Computed values

* Pd5Mn2Sb [I4/mmm]: r2SCAN+rVV10 computed bandgap 0.0 eV
* Ag5Al6 [Immm], at 3 GPa: PBEsol computed bandgap 0.0 eV